Calculated properties

r²SCAN+rVV10 gives a freestanding sheet of rhombohedral MgSnSi2O6 [R3, No. 146] (3 ML) an electron effective mass m* of 1.11 m0.

HSE06+D3 gives rhombohedral Nb2Mo2O11 [R-3m, No. 166] an electron effective mass m* of 0.67 m0.

PBEsol gives orthorhombic In2Al3P4As [Imm2, No. 44] (remark: doubtful) an electron effective mass m* of 0.34 m0.

r²SCAN+rVV10 gives SrNiO3 [P63mc] an electron effective mass m* of 1.42 m0.

r2SCAN predicts that monoclinic Na2AlGaP2H2 [Cm, No. 8] has an electron effective mass m* of 0.41 m0.

MS1 gives tetragonal magnesium tin nitride [I-42d, No. 122] an electron effective mass m* of 0.15 m0.

r2SCAN predicts that tetragonal KLi2SbSe4 [I-42m, No. 121] has an electron effective mass m* of 0.55 m0.

PBEsol gives monoclinic CaScCuSe3 [P21/m, No. 11] (remark: doubtful: the gap is so narrow that the bands may be inverted) an electron effective mass m* of 0.46 m0.